Hf3ZrTe4SSe3 (Cm); r2SCAN+D3(BJ); volume 28.1 Å³/atom
Sn2AsBr (Pmn21), sheet, 1 layer; rev-vdW-DF2; computed smallest direct gap 0.910 eV
CeAgCuGe$_{2}$ (I$\bar{4}$m2); MACE-MPA-0 (machine-learned potential); elastic constant C44 44.99 GPa
Heusler LiPd$_{2}$Ge (Fm$\bar{3}$m), (110) face, t$_{film}$ = 4.2 Å; DFT (LDA); work function 4.28 eV